Simulation summary

Q: What does hybrid DFT (HSE06) give for interstitial Pt in galena (PbS) (space group Fm-3m) (remark: a lower state may be missing; a further charge may be stable; this method missed its lab check)?
A: The only stable charge state q is 0.00 e.